4H-SiC (space group P63mc), Pt on Si's site, 4H polytype, charge -2, spin 1, on the hexagonal site of Si, about C3v symmetry, nucleus: C with 3 Si at 1.82 to 1.83 Å and 1 Pt at 2.09 Å, 2.09 Å from the atom with the most spin, mean of 3 alike | HSE (remark: the ground state is unsure) | isotropic ¹³C hyperfine coupling constant: 12.4 MHz | axial component b of the carbon-13 hyperfine tensor (A∥ = a + 2b): 8.03 MHz | N↑ − N↓ in the atom's Voronoi cell: 0.205 electrons | s-orbital spin population in the atom's PAW sphere: 0.007 electrons | l = 1 component of the spin population in the atom's PAW sphere: 0.100 electrons